DFT results

MgB7 (Imma, orthorhombic), mobile holes (h⁺); r²SCAN with spin–orbit coupling; Seebeck coefficient S at T = 900 K and doping concentration 1e+18 cm⁻³ 748 μV K⁻¹; Seebeck coefficient S at T = 900 K and doping concentration 1e+19 cm⁻³ 550 μV K⁻¹; Seebeck coefficient S at T = 900 K and doping concentration 1e+20 cm⁻³ 353 μV K⁻¹; Seebeck coefficient S at T = 900 K and doping concentration 1e+21 cm⁻³ 164 μV K⁻¹
Mo2WSe2S4 (P3m1, trigonal), mobile holes (h⁺); r²SCAN with spin–orbit coupling (remark: The undoped crystal's own electrons and holes change the coefficient by 10 μV/K or more up to 10¹⁹ per cm³ at 900 K, and the second set's often at heavier doping and lower temperature too. Those values hang on the gap, and on giving electrons and holes the same relaxation time. r2SCAN usually makes a gap too narrow. HSE06 gives these bands a gap of 1.08 eV); Seebeck coefficient S at T = 900 K and doping concentration 1e+18 cm⁻³ 118 μV K⁻¹; Seebeck coefficient S at T = 900 K and doping concentration 1e+19 cm⁻³ 451 μV K⁻¹; Seebeck coefficient S at T = 900 K and doping concentration 1e+20 cm⁻³ 282 μV K⁻¹; Seebeck coefficient S at T = 900 K and doping concentration 1e+21 cm⁻³ 120 μV K⁻¹
CoP2 (P2_1/c, monoclinic), conduction-band electrons; r²SCAN with spin–orbit coupling (remark: The undoped crystal's own electrons and holes change the coefficient by 10 μV/K or more up to 10¹⁹ per cm³ at 600 K and up to 10²⁰ at 900 K, and the second set's often at heavier doping and lower temperature too. Those values, of which some even have their sign reversed, hang on the gap, and on giving electrons and holes the same relaxation time. r2SCAN usually makes a gap too narrow. HSE06 gives these bands a gap of 0.77 eV); Seebeck coefficient S at T = 900 K and doping concentration 1e+18 cm⁻³ 31 μV K⁻¹; Seebeck coefficient S at T = 900 K and doping concentration 1e+19 cm⁻³ -98 μV K⁻¹; Seebeck coefficient S at T = 900 K and doping concentration 1e+20 cm⁻³ -383 μV K⁻¹; Seebeck coefficient S at T = 900 K and doping concentration 1e+21 cm⁻³ -217 μV K⁻¹
CrCa3N4 (Pnma, orthorhombic), conduction-band electrons; r²SCAN with spin–orbit coupling; Seebeck coefficient S at T = 900 K and doping concentration 1e+18 cm⁻³ -720 μV K⁻¹; Seebeck coefficient S at T = 900 K and doping concentration 1e+19 cm⁻³ -522 μV K⁻¹; Seebeck coefficient S at T = 900 K and doping concentration 1e+20 cm⁻³ -325 μV K⁻¹; Seebeck coefficient S at T = 900 K and doping concentration 1e+21 cm⁻³ -141 μV K⁻¹